Compound	Symmetry	System	Functional	Remark	Isotropic ⁹¹Zr hyperfine coupling a [MHz]
HZO (HfZrO$_{4}$)	#7	(F$_{O}$ + H$_{i}$) complex, polar orthorhombic phase, Hf and Zr in alternate (001) planes, charge -1, spin 1/2, on the O site with 1 Hf and 2 Zr at a mean 2.11 Å, about C1 symmetry, nucleus: Zr with 1 H at 2.04 Å, 6 O at 2.06 to 2.55 Å and 1 F at 2.50 Å, 3.51 Å from the atom with the most spin	PBEsol on HSE06 geometries	hardly checked against measurements for such a metal; this charge is never the stable one; much of the isotropic part may be the PAW potential's error; the isotropic part is numerically unsure by about 3 MHz; the orbital term is left out, and may be large; the isotropic part lacks core polarization	6.49
baddeleyite (zirconia)	-	Fe$_{Zr}$, charge +2, spin 3, about C1 symmetry, nucleus: Zr with 7 O at 2.04 to 2.28 Å, 3.13 Å from the atom with the most spin	DD-PBE0 on HSE06 geometries	hardly checked against measurements for such a metal; the isotropic part is numerically unsure by about 3 MHz; the isotropic part lacks core polarization	-2.56